Relaxed structures from a DFT study of interstitial In near the interface of amorphous Al2O3 on amorphous InGa3Zn2O8

They can include metastable forms and reference structures, such as a clean host or a free molecule. Learned potentials proposed many of the starting structures, and made any amorphous part.

A periodic cell (Al104Ga60In21O316Zn40, charge +3), relaxed in HSE06:
541
Lattice="11 11 0 -11 11 0 0 0 25.3497" pbc="T T T"
Ga -2.658 3.87 0.201
O 7.836 9.331 0.207
O -3.162 9.366 0.21
Ga -2.629 14.885 0.211
In 2.55 3.862 0.314
O 0.278 9.899 0.279
O 0.304 20.87 0.278
In 2.528 14.873 0.396
Zn 7.288 11.215 0.552
Zn -3.677 11.259 0.575
Zn -7.374 11.666 0.624
O -5.395 7.18 0.675
Zn 3.614 11.674 0.664
O 5.672 7.159 0.8
Ga -1.437 9.12 0.922
Ga -5.46 16.208 0.937
Ga 5.562 16.218 0.922
Ga 3.467 18.289 0.942
Ga -1.431 20.046 0.899
Ga 3.34 7.279 1.006
O 3.672 5.431 1.09
O -2.13 5.476 1.115
O 3.707 16.429 1.111
O -2.062 16.451 1.129
O 1.532 18.663 1.149
In -0.105 6.173 1.173
O 1.454 7.69 1.21
O -5.216 14.17 1.177
O 5.853 14.171 1.2
In -0.033 17.153 1.214
O -2.007 2.877 1.63
Zn -0.061 2.883 1.64
O -8.009 13.301 1.619
O -2.006 13.835 1.61
O 0.364 0.998 1.687
O 0.366 11.985 1.733
O 3.017 13.299 1.671
Zn -0.058 13.871 1.656
O 3.288 10.135 1.766
O -7.704 10.188 1.797
Zn -9.499 9.58 1.856
Zn 1.442 9.721 1.885
O 9 10.416 2.157
O -2.003 10.516 2.166
O 6.319 11.349 2.218
O -4.724 11.375 2.201
O -1.126 7.789 2.314
O 0.76 15.473 2.343
O -1.116 18.742 2.317
O 0.566 4.538 2.44
Ga -4.902 13.127 2.609
Ga 6.142 13.097 2.625
Zn -2.727 6.49 2.69
O -7.066 7.821 2.714
O 3.874 7.784 2.74
Zn -2.7 17.387 2.749
O -4.985 5.518 2.755
O -5.032 16.462 2.784
O -3.781 8.059 3.027
Ga 10.359 11.244 3.006
O 7.249 7.963 3.145
Ga -0.706 11.4 3.122
Zn -2.369 3.819 3.215
Ga 5.593 7.267 3.19
Ga -5.386 7.299 3.259
Zn -2.275 14.673 3.277
Ga -8.085 12.993 3.38
Ga -7.136 9.946 3.494
Ga 3.85 9.918 3.477
In -3.691 10.046 3.463
In 7.313 9.973 3.465
Ga 2.882 13.03 3.452
O 0.384 9.848 3.602
O 0.444 20.759 3.578
Ga -0.323 8.122 3.939
O -6.318 13.544 3.857
O 4.73 13.534 3.854
Zn -6.238 15.593 3.945
Zn 4.787 15.574 3.862
O 0.978 17.719 3.904
Ga -0.292 19.03 3.95
O -3.704 13.464 3.966
O 7.383 13.46 3.964
Ga 1.21 4.862 4.112
Ga 1.3 15.825 4.074
O 0.912 6.762 4.181
O -8.199 11.394 4.202
O 2.871 11.387 4.165
Zn 2.825 18.152 4.237
O -0.881 1.575 4.269
O -2.315 5.359 4.281
O -0.962 12.85 4.29
O -2.268 16.239 4.302
Zn 2.841 7.157 4.36
O -5.56 9.837 4.406
O 5.431 9.794 4.387
O 1.834 2.99 4.474
O 1.831 13.989 4.569
O 3.056 5.195 4.701
O 3.157 16.246 4.668
O -7.973 8.908 5.009
O 2.972 8.961 5.031
O 8.539 10.635 5.028
O -2.367 10.7 4.968
O -5.745 7.249 5.119
O 5.071 7.226 5.065
Zn 1.595 10.354 5.128
Zn -9.39 10.207 5.16
Ga -2.66 12.539 5.222
Ga 8.405 12.502 5.213
Zn 0.519 1.978 5.4
O -1.085 8.049 5.592
Ga -5.471 13.47 5.561
Ga 5.548 13.483 5.56
O -5.07 15.278 5.631
O 5.912 15.298 5.584
O -0.89 19.031 5.663
O 0.591 15.714 5.839
Ga -6.302 8.866 5.943
Ga 4.652 8.876 5.938
Zn -0.274 13.945 5.878
O 0.543 4.659 5.956
In -3.269 5.183 6.104
O -4.316 12.189 6.159
O 6.754 12.277 6.231
In -3.137 15.991 6.206
Zn 4.911 5.929 6.408
Zn -0.127 6.527 6.403
Zn 4.798 16.914 6.372
O -2.137 2.867 6.475
In 2.548 3.929 6.525
O -2.206 13.872 6.51
In 2.493 14.855 6.506
Zn -0.17 17.346 6.633
In 9.125 9.52 6.719
In -1.849 9.64 6.728
O 0.586 10.283 6.729
O -6.929 13.454 6.733
O 4.108 13.456 6.727
O 0.672 21.316 6.793
O -6.429 10.451 6.995
O 4.623 10.462 6.99
O 0.946 2.469 7.237
Ga -0.659 3.782 7.184
O -1.596 5.458 7.338
O -3.871 9.191 7.258
O 7.124 9.154 7.276
Ga -4.66 10.835 7.402
Ga 6.395 10.831 7.376
O 1.37 7.08 7.517
O 0.992 13.495 7.459
O -1.755 16.737 7.466
O -4.595 6.042 7.587
O -4.61 17.046 7.64
O 1.348 18.106 7.6
O 3.733 5.122 7.729
O -6.714 8.034 7.73
O 4.275 8.065 7.744
O 3.703 16.091 7.722
Zn 1.487 11.622 7.776
Ga 0.89 8.77 7.851
Ga 0.909 19.802 7.931
Zn -9.589 11.668 7.959
O 8.835 11.244 8.069
O -2.111 11.281 8.138
O -0.881 8.783 8.445
Ga -6.548 12.922 8.446
Ga 4.469 12.905 8.429
In -2.933 13.246 8.496
In 8.03 13.194 8.502
Ga -7.087 9.76 8.637
Ga 3.908 9.788 8.64
O -0.861 19.953 8.59
Zn 2.987 6.741 8.681
O -4.866 12.181 8.714
Zn 2.95 17.707 8.713
In -4.799 7.832 8.781
In 6.226 7.821 8.807
O 6.136 12.133 8.757
O -7.85 11.749 8.91
O 3.167 11.733 8.854
Ga 5.46 15.819 8.896
Ga -5.493 15.85 8.923
O -1.139 3.352 8.977
O -3.832 4.012 9.046
O 2.091 9.517 8.956
O -8.846 9.429 9.093
O -3.833 15.018 9.051
Zn -2.28 5.264 9.235
Ga 0.396 13.777 9.227
Zn -2.171 16.186 9.252
O -5.484 9.703 9.628
O -1.32 14.251 9.553
O 4.521 14.286 9.636
O 0.329 0.627 9.739
O 5.485 9.66 9.667
Ga 9.627 10.825 9.733
O 0.281 11.9 9.716
O -6.45 14.301 9.656
O 1.798 4.254 9.886
O -6.094 6.293 9.9
O 4.91 6.309 9.938
O -3.161 7.158 9.899
Ga -1.495 7.948 9.944
Ga -1.407 11.031 9.864
O 1.647 14.966 9.867
In 0.49 2.679 10.037
O -3.147 18.206 9.963
Ga -1.459 18.895 10.004
O -0.83 6.291 10.29
O -0.754 17.265 10.319
Zn 1.974 11.083 10.359
Zn -8.8 11.026 10.527
O 8.334 12.101 10.494
Zn 6.191 11.228 10.588
Zn -4.736 11.318 10.573
O -2.791 12.085 10.59
O 2.369 7.062 10.717
Ga 3.122 14.328 10.83
O 2.355 17.865 10.789
Ga 3.205 3.484 10.861
O -1.256 9.505 10.99
In 0.884 5.668 11.145
O -1.314 20.464 11.07
In 0.815 16.389 11.257
O 3.053 9.889 11.372
O -8.844 12.952 11.367
O -7.818 9.761 11.523
O 2.458 12.754 11.534
Ga 4.349 6.503 11.72
In -1.838 13.67 11.696
Ga 4.272 17.395 11.688
O -0.233 3.588 11.81
Zn -3.291 6.285 11.771
Zn -3.267 17.336 11.79
In -2.027 2.472 11.889
Ga 2.252 8.437 12.023
O 3.576 15.639 12.047
Ga 2.239 19.306 12.02
O 3.604 4.758 12.093
O -5.718 12.042 12.083
O 5.332 12.061 12.099
O 0.006 14.56 12.104
O -2.882 4.424 12.178
O -2.808 15.507 12.153
O -5.04 6.933 12.337
O 6.004 7.053 12.361
Zn 3.659 11.243 12.594
O -0.732 12.073 12.795
Ga 1.044 12.556 12.792
O -0.623 1.131 12.94
O -2.637 7.928 12.909
O 0.583 8.29 12.946
Ga -1.195 9.107 12.852
Ga -1.183 20.066 12.912
Ga 1.218 1.421 12.962
Zn -6.8 10.572 12.969
O -2.544 18.83 13.023
O 0.624 19.329 13.014
O 3.476 7.53 13.077
O 3.5 18.469 13.105
O 0.606 5.611 13.214
O 0.716 16.655 13.338
Ga -4.838 12.936 13.386
Ga -4.402 8.214 13.518
O 1.928 11.049 13.517
Ga 6.153 12.838 13.505
Al 0.008 4.016 13.572
Ga 6.698 8.288 13.575
O -8.825 11.03 13.578
O -2.986 13.138 13.605
O 8.003 13.05 13.712
O -4.997 14.727 13.679
Zn 4.155 4.237 13.82
O -4.866 10.01 13.76
O 6.577 10.087 13.83
O 5.99 14.649 13.767
Al -3.165 15.125 13.845
Zn 4.126 15.176 13.799
Al -3.214 4.111 13.893
Al 0.174 15.077 13.894
O 1.282 2.894 14.013
O 1.384 13.783 14.05
Al 0.685 7.02 14.242
Al 0.735 18.073 14.323
O -1.318 10.034 14.427
O -1.458 4.006 14.548
O 9.726 10.016 14.48
Ga -1.578 11.973 14.559
O -1.466 15.05 14.6
Ga 9.489 11.913 14.687
O -3.504 5.634 14.804
O -3.506 16.628 14.81
Al -7.243 7.499 14.931
Al 3.728 7.525 14.909
O 4.207 5.744 15.089
O -5.206 7.611 15.133
O 5.79 7.637 15.127
O -7.532 9.332 15.138
O 3.387 9.339 15.122
O -5.539 12.395 15.086
O 4.215 16.706 15.082
Al -8.909 10.486 15.247
Al 2.02 10.494 15.164
O 5.518 12.354 15.199
O 2.056 6.782 15.256
O -0.696 7.289 15.259
Al -4.619 10.871 15.315
O -0.653 18.29 15.345
Al 6.506 10.85 15.387
O 2.1 17.828 15.351
O 3.282 3.465 15.502
O 3.32 14.438 15.533
Al -5.112 5.798 15.683
Al -5.112 16.817 15.663
Al -2.215 17.499 15.739
Al 1.47 2.567 15.838
Al -2.24 6.523 15.765
O -3.002 11.389 15.84
O -0.463 12.915 15.849
Al 1.507 13.518 15.824
O -0.412 1.927 15.908
Al 2.539 5.15 15.906
Al -1.013 9.004 15.928
O 0.844 15.3 15.852
Al 2.543 16.129 15.883
O 0.696 9.66 16.036
O 8.104 11.365 15.972
O -8.69 12.024 16.046
Al -1.017 19.991 15.998
O 0.847 4.298 16.107
O -2.688 8.254 16.111
O 2.322 11.965 16.062
O -2.697 19.217 16.125
O 0.72 20.66 16.05
Al -6.216 13.727 16.174
Al 4.816 13.724 16.217
Al -1.085 3.607 16.389
Al -1.171 14.562 16.384
O -5.156 15.134 16.485
O 5.867 15.142 16.533
O -5.217 9.804 16.552
O 5.774 9.805 16.566
Al -4.337 8.238 16.773
Al 6.638 8.222 16.768
Al -6.868 9.355 16.833
Al 4.101 9.389 16.762
O -2.82 2.883 16.939
O -1.943 5.192 16.913
O -1.974 16.184 16.939
O -6.924 7.634 17.021
O 4.051 7.668 16.987
O -2.858 13.867 16.95
O -4.218 6.396 17.186
O -4.279 17.384 17.206
Al -3.59 4.416 17.38
Al -2.981 12.195 17.446
Al -3.636 15.415 17.372
Al 8.05 12.241 17.516
O 2.689 5.328 17.639
O -8.09 10.236 17.592
O 2.635 16.287 17.624
O 2.942 10.214 17.668
O -6.614 12.955 17.661
O 4.371 12.968 17.701
O 1.623 2.565 17.82
Al 1.193 9.629 17.776
O 1.612 13.579 17.768
Al 1.18 20.636 17.792
Al 2.753 12.039 17.932
Al -8.251 12.065 17.926
O -0.719 9.121 18.106
O -0.741 20.131 18.094
O -0.615 3.484 18.23
Al 2.938 6.995 18.174
O -0.601 14.48 18.188
Al 2.9 17.959 18.151
Al 1.259 4.361 18.275
O 1.481 7.972 18.252
O -4.384 11.607 18.335
O 6.615 11.639 18.349
O 1.468 18.972 18.253
O -1.548 11.819 18.421
Al 1.261 15.335 18.363
O -4.068 8.532 18.501
O 6.927 8.541 18.494
O 9.448 11.842 18.511
Al 0.001 12.815 18.53
Al 0.009 1.83 18.566
O 0.205 5.753 18.592
O -10.038 11.22 18.599
O 0.975 11.225 18.581
O 0.202 16.737 18.588
Al -1.431 5.068 18.983
Al -3.651 6.833 18.959
Al -0.159 7.449 18.975
Al -1.456 16.068 18.951
Al -3.669 17.838 18.951
Al -0.174 18.437 18.967
O -3.389 4.79 19.094
O -1.911 6.871 19.103
O -3.412 15.782 19.09
O -1.923 17.871 19.086
Al -5.772 12.543 19.202
Al 5.212 12.562 19.235
Al -1.428 10.278 19.321
Al 9.543 10.266 19.346
Al 6.462 10.074 19.401
Al -4.537 10.04 19.45
O -6.243 9.363 19.555
O 4.809 9.363 19.656
O -7.514 11.934 19.655
O 3.471 11.941 19.692
O 3.564 6.819 19.791
O 3.548 17.786 19.762
O 1.962 4.271 20.05
O -4.953 6.439 20.102
O 6.059 6.447 20.125
O -4.948 13.899 20.13
O 6.056 13.915 20.139
O 1.972 15.249 20.075
O -2.912 10.145 20.205
O 8.051 10.091 20.229
O 0.56 12.908 20.241
O 0.552 1.899 20.277
Al -9.941 11.153 20.483
Al 1.089 11.161 20.47
Al -4.765 15.693 20.521
Al 6.23 15.698 20.529
Al -6.024 7.846 20.569
O -8.826 9.742 20.576
O 2.192 9.742 20.603
Al -7.149 10.461 20.647
O -5.205 11.447 20.621
O 5.802 11.469 20.64
O -1.118 4.704 20.699
O 0.278 7.496 20.694
Al 4.998 7.843 20.651
Al 3.862 10.47 20.683
O -1.125 15.704 20.671
O 0.267 18.486 20.682
Al 3.03 5.498 20.809
O -0.455 10.335 20.76
Al 3.037 16.491 20.825
O -0.478 21.311 20.774
Al 1.404 3.056 21.22
Al 1.401 14.028 21.242
O 4.461 4.601 21.387
O -4.663 8.707 21.444
O 4.458 15.589 21.398
Al 0.15 5.823 21.547
Al 1.818 8.149 21.539
Al -4.314 12.797 21.459
Al 6.668 12.821 21.48
Al 0.141 16.815 21.534
Al 1.81 19.147 21.516
O 6.326 8.619 21.628
O -7.311 8.221 21.841
O 1.905 6.256 21.931
O 3.681 8.201 21.904
Al -3.271 9.609 21.852
Al 7.71 9.568 21.889
O -2.646 13.353 21.948
O 1.899 17.259 21.922
O -3.723 4.87 22.025
O 8.343 13.335 21.974
O -3.732 15.865 22.031
Al -2.045 4.199 22.143
Al -2.041 15.21 22.132
O -8.229 13.433 22.221
O -9.913 11.377 22.279
O 1.099 11.414 22.267
O 2.774 13.443 22.254
O 0.537 3.997 22.397
O 0.517 14.988 22.386
O -7.003 10.93 22.458
O 4.004 10.929 22.492
Al -0.278 10.185 22.575
Al -6.768 14.347 22.61
Al -0.286 21.154 22.586
O -1.811 9.063 22.696
Al 4.224 14.368 22.658
O -1.81 20.035 22.714
O -1.105 6.028 22.793
O -3.777 11.12 22.821
O -5.286 13.409 22.821
O 5.711 13.431 22.848
O -1.123 17.004 22.779
O 7.212 11.081 22.869
O 0.899 8.835 23.044
Al -8.436 11.813 23.011
Al 2.569 11.82 23.037
O 0.904 19.807 23.027
Al -4.35 5.767 23.42
O -5.908 6.42 23.389
Al -6.712 7.93 23.442
Al -5.518 10.818 23.447
Al -4.355 16.749 23.437
O 5.085 6.402 23.511
Al -1.671 7.482 23.521
Al 4.262 7.905 23.508
Al 5.474 10.767 23.493
Al -2.434 12.403 23.453
Al 8.545 12.352 23.461
Al -1.675 18.451 23.535
O -1.671 3.752 23.933
O -0.954 11.484 23.865
O 10.04 11.459 23.874
O -1.666 14.722 23.926
O -3.347 7.12 23.99
O -3.342 18.086 24.022
Al 0.087 3.965 24.053
O -5.515 9.15 24.067
Al 0.095 14.963 24.053
O 5.437 9.125 24.17
O -6.873 14.441 24.373
O 4.118 14.436 24.424
O -8.021 8.036 24.62
O 2.929 8.006 24.666
O -8.819 11.551 24.674
O 2.172 11.552 24.696
Al -5.205 13.596 24.733
O -4.32 4.574 24.794
Al 1.102 8.398 24.785
O -3.404 12.928 24.849
Al 5.786 13.585 24.754
O -4.306 15.553 24.809
Al 1.133 19.368 24.759
O -5.743 11.819 24.898
O 5.264 11.807 24.928
O 7.603 12.925 24.859
O 0.96 5.132 25.032
O -0.688 7.722 24.985
Al 6.635 8.14 25.048
Al -4.356 8.187 25.014
O 0.98 16.142 25
O -0.666 18.693 24.981
O 0.59 2.594 25.053
O 0.585 13.596 25.067
Al 0.465 0.732 25.193
Al 0.453 11.753 25.21
